{"compound": "wurtzite ZnO", "system": "N interstitial defect (N_{i}), charge 0, spin 1/2, about Cs symmetry, nucleus: Zn with 1 N at 1.93 Å and 3 O at 1.96 to 1.97 Å, 1.93 Å from the atom with the most spin", "method": "DD-PBE0 on HSE06 geometries", "quadrupole coupling eQVzz/h of ⁶⁷Zn [MHz]": -11.5, "net spin on the atom (in its Voronoi cell) [electrons]": 0.005}